{"compound": "hydrolysis of the Al–O bond in the Al2O3 cluster model Al(OH)F(H2O)-OAl(OH)2(H2O) by H2O in aqueous solution", "system": "model with 3 extra explicit waters, bond hydrolysis in pure water", "method": "ωB97M-V/C-PCM//B3LYP-D4", "remark": "this method missed its lab check; the change with temperature is unreliable; the metal has fewer neighbors than in many solids, so may react far more easily than its film; the metal may hold too few waters; ωB97M-V's barriers on metals are below measured ones; forms with a further bridge, which can be much lower, were left out", "log10 of the per-bond transition state theory rate in s⁻¹ at 80 °C in pure H2O": 7.3, "log10 of the per-bond transition state theory rate in s⁻¹ at 160 °C in pure H2O": 8.3}